First-principles data

Within PBE+D2, Ge5SiN8 [No. 216] is found to have a directionally averaged hole effective mass (harmonic mean) of 0.707 mₑ.
Within PBE, Zr3GeO8 [No. 38] is found to have an electron effective mass m* of 0.75 mₑ.
A 2D sheet of ZrSnSe4 was studied in PBEsol (remark: without LO-TO splitting), where its highest Γ-point phonon frequency equals 242 cm-1.
Within PBE0@PBE, a 2D sheet of Pb3BiSb5Te12 is found to have an electron affinity χ of 3.95 eV.